Q: What does PET-OMat-S (machine-learned potential) give for monoclinic B₄Co₂NiPt (Pm) ((100) biaxial strain, ε = -0.5%)?
A: The total energy per atom referenced to zero strain is 0.468 meV/atom and the average in-plane stress (σxx + σyy)/2 (tensile > 0) is -1.771 GPa.

Task: estimate the PET-OMAD-S (machine-learned potential) result for cubic NiTa₂ (Fm-3m) (uniaxial [001] strain of +1.6%).
Answer: total energy per atom referenced to zero strain 0.722 meV/atom and uniaxial stress (+ tensile, − compressive) 0.881 GPa